Computed values

| compound | space group | system | theory | remark | result |
|---|---|---|---|---|---|
| WMoS3Se | C2/m | 2D slab, 2-layer | vdW-DF-cx | - | electron affinity 4.44 eV |
| Ta2Nb3Fe | Cm | - | GGA-PBEsol | - | density of states within about 0.4 eV of the Fermi energy 0.874 states/eV per atom; spin polarization ratio near the Fermi energy 1.07 %; isotropic shear modulus μ (Hill approximation) 62.96 GPa; isotropic Young's modulus in the Voigt–Reuss–Hill (VRH) scheme 171.2 GPa; highest phonon frequency at q = 0 for the cell used in the calculation 241.2 1/cm; maximum site-projected spin moment 0.449 μ_B |
| HfTaC2 | R-3m | neutral Ta-site vacancy (V_Ta), supercell of 28 atoms | DFT-LDA | - | density of states within about 0.4 eV of the Fermi energy 0.244 states/eV per atom |
| (100) ZrCuGa surface | Pnma | 9.7 Å thin film | r²SCAN+SOC | - | computed bandgap 0.00 eV |
| Ba3LaFe2O9 | P-3m1 | neutral Fe-site vacancy (V_Fe), supercell of 30 atoms | HISS | - | net μ_spin per cell 12 μ_B; maximum site-projected spin moment 3.082 μ_B |
| Ti3Si5C8 | Pm | N at the C position (N_C) (site 3 of 8), on 1 of 16 sublattice sites | HSE | - | computed largest Eg near the Fermi energy 1.509 eV; computed HOMO-LUMO gap 0.239 eV; net μ_spin per cell 1 μ_B; maximum site-projected spin moment 0.135 μ_B |
| Pt5GaP | P4/mmm | Cd at the Ga position (Cd_Ga), on 1 of 4 sublattice sites | r²SCAN | - | substitution energy 0.44 eV |
| (11-20) ZrPd2O6 surface | P-31m | 7.6 Å thin film | AM05 | - | electron affinity 6.21 eV |
| TiNbCo2Al10 | I4/mmm | - | r²SCAN | - | density ρ 4.154 g/cc; mean nearest-neighbor separation 2.514 Å; cell parameter a 5.702 Å; length of lattice vector c 13.00 Å; mean nearest-neighbour (NN) distance of niobium for a coordination number of 12 2.824 Å; mean nearest-neighbour (NN) distance of titanium for a coordination number of 12 2.818 Å |
| (100) ruthenium dinitride surface | Pnnm | 8.1 Å thin film | TM | doubtful: it includes the strain energy of another functional's geometry | surface energy per unit area 2.67 J/m^2 |
| Zn4P2SbAs5 | Cm | - | HSE | doubtful: it includes the strain energy of another functional's geometry | mixing energy relative to Zn2PSb3 and Zn2PAs3 in the Cmc21 structure -3.382 meV/atom |
| AuCu6Sn5 | P-6m2 | Pd at the Cu position (Pd_Cu) (site 1 of 3), on 1 of 18 sublattice sites | GGA-PBEsol | doubtful | substitution energy -1.02 eV |